Calculated properties

compound; case; theory; Si-O bond distance (bond to the leaving group) [Å]; magnitude of the unstable-mode frequency [cm^-1]; length of the forming Si–O bond [Å]; forming bond–leaving group bond angle [deg]
first transition state in the aqueous cleavage of the Si-O bond of Si(OH)3-OH by OH⁻ with N(CH3)4⁺; "3 further explicit waters, etchant at 1 mol/L, its parts already together, associative path; at this point: Si-O forms"; B3LYP-D4/C-PCM; 1.681; 183; 2.372; 179